Simulation summary

DFT-r2SCAN predicts that the (101̄0) surface plane of yttrium platinum aluminum germanide Y₃PtAl₃Ge₂ in No. 189 (Y-terminated, with Ge beneath) has an outward relaxation of surface Y atoms relative to the slab center of -0.07 Å.

r2SCAN with HSE06 band edges predicts that Cr on Zr's site in Sr7Zr(BO3)6 in R-3 has a (2+/+) defect level above the top of the valence band of 0.25 eV, a (2+/+) defect level below the bottom of the conduction band of 5.62 eV, a (+/0) defect level above the top of the valence band of 0.90 eV, a (+/0) defect level below the bottom of the conduction band of 4.97 eV, a (0/-) defect level above the top of the valence band of 1.86 eV and a (0/-) defect level below the bottom of the conduction band of 4.01 eV.

r2SCAN with HSE06 band edges gives Pb_Bi in lutetium bismuth oxide LuBiO₃ in No. 62 an unpaired electron count at charge +1 of 0.00, an unpaired electron count at charge 0 of 1 and an unpaired electron count at charge -1 of 0.00.

r2SCAN+rVV10 with HSE06 band edges gives O_Sb in ordered GaSb₀.₇₅As₀.₂₅ in No. 215 a (+/-) defect level above the top of the valence band of 0.29 eV and a (+/-) defect level below the bottom of the conduction band of 0.18 eV.

DFT-r2SCAN gives the (10-10) surface of U2N2Se in P-3m1 (ending in half a plane of UN over half a plane of UN and Se) a workfunction of 2.47 eV.

r2SCAN+U predicts that spinel CoCr2O4 in Fd-3m has a magnetization M of 0.43 μB/atom. As measured, it has a saturation moment per atom of 0.0257 μB (spinel, 4 K).

r2SCAN with HSE06 band edges predicts that BCuSe₂ in No. 33 has a p-type doping limit above the VBM of -0.91 eV and an n-type doping limit below the CBM of 2.00 eV.

r2SCAN with HSE06 band edges gives Al_Zn in magnesium zinc oxide Mg₂ZnO₃ in No. 164 (growth conditions most conducive to defect formation) a formation energy E_f of the defect with charge +1 for a Fermi level at the top of the valence band of -2.73 eV and a formation energy E_f of the defect with charge 0 for a Fermi level at the top of the valence band of 2.21 eV.

DFT-r2SCAN predicts that Na₂CuV₂O₄F₆·2H₂O (211̄) in No. 14 (O₂F₂-terminated, with OFH beneath, from the bulk band edges) has a CBM depth below vacuum of 5.42 eV.

r2SCAN with HSE06 band edges gives Vac_Ir in iridium diphosphide in No. 14 (remark: further charges may be stable) an emission bandwidth at 300 K for hole capture by a center of charge -1 of 0.20 eV.

DFT-HSE06 gives Sn on In's site next to interstitial F in bixbyite In2O3 in Ia-3 (remark: Sn_In–F_i(+1) is lower with its parts further apart) a (+/0) defect level above the top of the valence band of 0.41 eV and a (+/0) defect level below the bottom of the conduction band of 2.19 eV.

DFT-r2SCAN predicts that the (110) surface plane of iridium silicide Ir₃Si₇ in No. 229 (IrSi-terminated, with Si beneath and, on the other side, Si-terminated, with IrSi₂ beneath) has a mean surface energy γ of 1.87 J m-2 and a mean direction-averaged surface stress (tensile positive) of 0.3 N/m.